First-principles data

rVV10 gives SbBr3 (P-1) (at p = 1 GPa) a longest Br bond length in the first coordination shell of 2.861 Å and a ΔV/V0 of -5.696 %. r2SCAN+D3(BJ) gives SrOBr (C2/m) (at p = 6 GPa) a longest Br bond length in the first coordination shell of 3.069 Å and a ΔV/V0 of -19.36 %.